First-principles data

crystal & case & method & remark & result \\
\hline
methylated amorphous SiO2 (a model of SiOCH), with 2.8 Si-CH3 and 1.4 OH per nm² & reaction O-H* + Si(OH)(OtBu)3 → O-Si(OH)(OtBu)2* + tBuOH (Si(OH)(OtBu)3 = tris(tert-butoxy)(hydroxy)silane) at a full inhibitor layer of (dimethylamino)trimethylsilane (bound by SiMe3(NMe2) + H* → SiC3H9* + C2H7N; 0.7 per nm²), 1.45 nm² cell, gas at 10 Pa & transition-state theory on HSE06-D3(BJ)//r2SCAN+rVV10 & not checked against measurements; one patch of a glass that a learned potential made; the slab may have a lower form; with estimated vibrations & log10(net TOF / s⁻¹) at 150 °C, without competing reactions -17.5; log10(net TOF / s⁻¹) at 250 °C, without competing reactions -15.0; log10(net TOF / s⁻¹) at 350 °C, without competing reactions -13.3 \\
bare Cu(111) & reaction Ru(acac)2(CO)2 → C12H13O6Ru* + H* (by C-H scission; Ru(acac)2(CO)2 = bis(acetylacetonato)dicarbonylruthenium), 1.48 nm² cell, gas at 10 Pa & transition-state theory on r2SCAN+rVV10 & this method missed its lab check on sticking probabilities; assumes that the H is carried off; the adsorbed molecule has a nearly broken bond; with estimated vibrations & log10(net TOF / s⁻¹) at 150 °C, without competing reactions -6.3; log10(net TOF / s⁻¹) at 250 °C, without competing reactions -2.7; log10(net TOF / s⁻¹) at 350 °C, without competing reactions -0.3; log10(net TOF / s⁻¹) at 450 °C, without competing reactions 0.2 \\
(2×1)-reconstructed Si0.5Ge0.5(100) with each dimer atom capped by one H & reaction Si-H* + MoF6 → Si-F* + MoHF5, 1.22 nm² cell, gas at 10 Pa & transition-state theory on HSE06-D3(BJ)//r2SCAN+rVV10 & r2SCAN+rVV10 missed its lab check on sticking probabilities; an electron probably moves on adsorption; its electronic state is in doubt; one random arrangement of the alloy; the path was followed in a higher electronic state & log10(net TOF / s⁻¹) at 150 °C, without competing reactions -4.6; log10(net TOF / s⁻¹) at 250 °C, without competing reactions -3.7; log10(net TOF / s⁻¹) at 350 °C, without competing reactions -3.0; log10(net TOF / s⁻¹) at 450 °C, without competing reactions -2.6 \\
amorphous HfO2 film surface with an areal OH density of 6.7/nm² & reaction O-H* + Hf(OiPr)4 → O-Hf(OiPr)3* + iPrOH (Hf(OiPr)4 = tetraisopropoxohafnium) at a full inhibitor layer of bis(dimethylamino)dimethylsilane (bound by SiMe2(NMe2)2 + H* → SiC4H12N* + C2H7N; 1.7 per nm²), less one molecule per cell,, 1.19 nm² cell, gas at 10 Pa & transition-state theory on HSE06-D3(BJ)//r2SCAN+rVV10 & not checked against measurements; crowded by its periodic images; one patch of a glass that a learned potential made; with estimated vibrations & log10(net TOF / s⁻¹) at 150 °C, without competing reactions 4.1; log10(net TOF / s⁻¹) at 250 °C, without competing reactions 4.1; log10(net TOF / s⁻¹) at 350 °C, without competing reactions 4.0 \\
pristine TiN(100) & reaction Ru(tmm)(CO)3 → Ru(tmm)(CO)2* + CO* (Ru(tmm)(CO)3 = tricarbonyl(trimethylenemethane)ruthenium) at a full inhibitor layer of 1,3-dimethylimidazol-2-ylidene (bound by IMe → C5H7N2* + ½ H2; 3.4 per nm²), 1.78 nm² cell, gas at 10 Pa & transition-state theory on rev-vdW-DF2//r2SCAN+rVV10 & not checked against measurements; a product has no bond to the surface, and might desorb; an unconfirmed saddle; its electronic state is in doubt; the product can fall back, so it assumes a further step that takes 1 s; with estimated vibrations & log10(net TOF / s⁻¹) at 150 °C, without competing reactions -13.8; log10(net TOF / s⁻¹) at 250 °C, without competing reactions -13.7; log10(net TOF / s⁻¹) at 350 °C, without competing reactions -13.7 \\
disordered RuO2 layer on Ru(0001), with 3.8 OH per nm² (a model of ruthenium's native oxide) & reaction O-H* + Ru(EtCp)2 → O-Ru(EtCp)* + EtCpH (Ru(EtCp)2 = bis(ethylcyclopentadienyl)ruthenium), 1.57 nm² cell, gas at 10 Pa & transition-state theory on rev-vdW-DF2//r2SCAN+rVV10 & this method missed its lab check on sticking probabilities; a by-product's leaving isn't counted; a lower path may exist; an upper limit; its electronic state is in doubt; one patch of a glass that a learned potential made; the product can fall back, so it assumes a further step that takes 1 s; with estimated vibrations & log10(net TOF / s⁻¹) at 150 °C, without competing reactions -9.6; log10(net TOF / s⁻¹) at 250 °C, without competing reactions -7.6; log10(net TOF / s⁻¹) at 350 °C, without competing reactions -6.2; log10(net TOF / s⁻¹) at 450 °C, without competing reactions -5.2 \\
clean (0001) facet of Ru & reaction C5H9O2* → C5H9O* + O* at a full inhibitor layer of pivalic acid (bound by tBuCOOH → C5H9O2* + ½ H2; 3.8 per nm²), 1.57 nm² cell & transition-state theory on rev-vdW-DF2//r2SCAN+rVV10 & r2SCAN+rVV10 missed its lab check on layers' densities and losses; faster ways of decomposing weren't searched; the loss may only thin the layer; the product can fall back, so it assumes a further step that takes 1 s; the products may lie far above their lowest places; with estimated vibrations & log10(net TOF / s⁻¹) at 150 °C, without competing reactions -4.4; log10(net TOF / s⁻¹) at 250 °C, without competing reactions -3.6; log10(net TOF / s⁻¹) at 350 °C, without competing reactions -3.1; log10(net TOF / s⁻¹) at 450 °C, without competing reactions -2.7 \\
clean (110) facet of W & reaction MoCl5 → MoCl5* (between the inhibitors) at a full inhibitor layer of pinacolborane (bound by HBpin → BC6H12O2* + ½ H2; 2.7 per nm²), 1.48 nm² cell, gas at 10 Pa & transition-state theory on rev-vdW-DF2//r2SCAN+rVV10 & not checked against measurements; each molecule is taken to wait as the bound ion; from a constrained structure, not a true saddle; the adsorbed precursor is ionized, so this holds only at about one per cell; the inhibitors move aside, over an unknown barrier; the top may be a constrained point on the way into the layer; with estimated vibrations & log10(net TOF / s⁻¹) at 250 °C, without competing reactions -0.5; log10(net TOF / s⁻¹) at 400 °C, without competing reactions 1.9; log10(net TOF / s⁻¹) at 550 °C, without competing reactions 1.5 \\
Si(100)-(2×1), with one NH2 and one H on each dimer, and every NH2 on the same side of the row & reaction Si-H* + Hf(MeCp)2Me(OMe) → Si-Hf(MeCp)2(OMe)* + CH4 (Hf(MeCp)2Me(OMe) = methoxo(methyl)bis(methylcyclopentadienyl)hafnium), 1.18 nm² cell, gas at 10 Pa & transition-state theory on optB88-vdW//r2SCAN+rVV10 & r2SCAN+rVV10 missed its lab check on sticking probabilities; crowded by its periodic images; with estimated vibrations & log10(net TOF / s⁻¹) at 150 °C, without competing reactions -11.1; log10(net TOF / s⁻¹) at 250 °C, without competing reactions -9.8; log10(net TOF / s⁻¹) at 350 °C, without competing reactions -8.9; log10(net TOF / s⁻¹) at 450 °C, without competing reactions -8.2 \\
a-Si3N4 slab terminated by NH2 (4.3 nm⁻²) and NH (4.3 nm⁻²) & reaction [C2H4S2]H* + Ru(EtCp)2 → [C2H4S2]Ru(EtCp)* + EtCpH (Ru(EtCp)2 = bis(ethylcyclopentadienyl)ruthenium) at a full inhibitor layer of 1,2-ethanedithiol (bound by ethanedithiol + NH2* → C2H5S2* + NH3; 3.4 per nm²), 1.16 nm² cell, gas at 10 Pa & transition-state theory on HSE06-D3(BJ)//r2SCAN+rVV10 & not checked against measurements; crowded by its periodic images; its edge-sharing tetrahedra may be unusually reactive; one patch of a glass that a learned potential made; the reference layer relaxed to a lower form; the slab has a lower form; with estimated vibrations & log10(net TOF / s⁻¹) at 150 °C, without competing reactions -13.2; log10(net TOF / s⁻¹) at 250 °C, without competing reactions -10.8; log10(net TOF / s⁻¹) at 350 °C, without competing reactions -9.2 \\
amorphous Al2O3 film surface with an areal OH density of 7.2/nm² & reaction O-H* + MoCl5 → O-MoCl4* + HCl at a full inhibitor layer of trimethoxy(phenyl)silane (bound by SiPh(OMe)3 + H* → SiC8H11O2* + CH4O; 1.8 per nm²), 1.11 nm² cell, gas at 10 Pa & transition-state theory on rev-vdW-DF2//r2SCAN+rVV10 & not checked against measurements; one patch of a glass that a learned potential made; the slab has a lower form; with estimated vibrations & log10(net TOF / s⁻¹) at 250 °C, without competing reactions -5.3; log10(net TOF / s⁻¹) at 400 °C, without competing reactions -4.4; log10(net TOF / s⁻¹) at 550 °C, without competing reactions -3.8 \\
amorphous MoO3 with 4.1 OH/nm² (model of the native oxide on Mo) & reaction RuCp2 → C10H9Ru* + H* (by C-H scission, and then H2O leaves to the gas, taking the surface's OH with it; RuCp2 = bis(cyclopentadienyl)ruthenium), 1.46 nm² cell, gas at 10 Pa & transition-state theory on r2SCAN+rVV10 & this method missed its lab check on sticking probabilities; a lower path may exist; a spin crossing wasn't calculated; a structure isn't fully relaxed; an electron probably moves on adsorption; an upper limit; from a constrained structure, not a true saddle; its electronic state is in doubt; one patch of a glass that a learned potential made; the adsorbed molecule is an ion; the path was followed in a higher electronic state; with estimated vibrations & log10(net TOF / s⁻¹) at 150 °C, without competing reactions -5.8; log10(net TOF / s⁻¹) at 250 °C, without competing reactions -4.3; log10(net TOF / s⁻¹) at 350 °C, without competing reactions -3.6; log10(net TOF / s⁻¹) at 450 °C, without competing reactions -3.0 \\
rutile SnO2(110), hydroxylated (terminal OH: 4.7 nm⁻², bridging OH: 4.7 nm⁻²) & reaction O-H* + MoCl5 → O-MoCl4* + HCl, 1.29 nm² cell, gas at 10 Pa & transition-state theory on rev-vdW-DF2//r2SCAN+rVV10 & this method missed its lab check on sticking probabilities; includes a surface proton's move; other bonds change too; sensitive to the slab's thickness; the saddle may be that of another motion & log10(net TOF / s⁻¹) at 150 °C, without competing reactions 4.1; log10(net TOF / s⁻¹) at 250 °C, without competing reactions 4.1; log10(net TOF / s⁻¹) at 350 °C, without competing reactions 4.1; log10(net TOF / s⁻¹) at 450 °C, without competing reactions 4.1 \\
clean (110) facet of Mo & reaction MoF6 → MoF4* + F* + F* at a full inhibitor layer of trimethoxy(propyl)silane (bound by Si(nPr)(OMe)3 → SiC5H13O2* + CH2O* + ½ H2; 2.0 per nm²), less one molecule per cell,, 1.54 nm² cell, gas at 10 Pa & transition-state theory on r2SCAN+rVV10 & not checked against measurements; an upper limit; with estimated vibrations & log10(net TOF / s⁻¹) at 250 °C, without competing reactions 4.2; log10(net TOF / s⁻¹) at 400 °C, without competing reactions 4.1; log10(net TOF / s⁻¹) at 550 °C, without competing reactions 4.1 \\
Cu2O(100) with 5.6 bridging OH per nm² (a model of copper's native oxide), carrying the product of O-H* + MoOF4 → O-MoOF3* + HF & reaction MoOF3* + H2 → MoHOF2* + HF, 1.43 nm² cell, gas at 10 Pa & transition-state theory on HSE06-D3(BJ)//r2SCAN+rVV10 & not checked against measurements; its electronic state is in doubt; the precursor's own reaction is doubtful & log10(net TOF / s⁻¹) at 150 °C, without competing reactions -9.4; log10(net TOF / s⁻¹) at 250 °C, without competing reactions -7.0; log10(net TOF / s⁻¹) at 350 °C, without competing reactions -5.5; log10(net TOF / s⁻¹) at 450 °C, without competing reactions -4.4 \\
bare tetragonal W2N(001), of the β-Mo2N type & reaction MoO2Cl2 → MoO2Cl* + Cl* at a full inhibitor layer of (dimethylamino)trimethylsilane (bound by SiMe3(NMe2) → SiC5H14N* + ½ H2; 2.0 per nm²), less one molecule per cell,, 1.46 nm² cell, gas at 10 Pa & transition-state theory on optB88-vdW//r2SCAN+rVV10 & not checked against measurements; its electronic state is in doubt; the product can fall back, so it assumes a further step that takes 1 s; the slab has a lower form; with estimated vibrations & log10(net TOF / s⁻¹) at 250 °C, without competing reactions 2.6; log10(net TOF / s⁻¹) at 400 °C, without competing reactions 2.2; log10(net TOF / s⁻¹) at 550 °C, without competing reactions 1.9 \\